First-principles data

[DFT (r2SCAN)] CaSr5O6 (space group C2/m): mean atomic volume = 16.7 A^3/atom